DFT results

amorphous In-Zn oxide (In:Zn = 5:1), In atom (bonded to 5 O; 2.92 Å from the defect) at an O vacancy holding two H (charge 0; as two H on metals; the missing O was bonded to 3 In; nearest metals In at 1.8 Å, In at 2.2 Å, In at 2.3 Å, In at 3.1 Å and In at 3.3 Å)
functional: DFT (r2SCAN)
remark: such values missed their lab check, which had only other elements; a learned potential made the glass; includes a lasting rearrangement of the glass
¹¹⁵In quadrupolar coupling constant C_Q: -252 MHz
asymmetry parameter of the nuclear quadrupole interaction: 0.71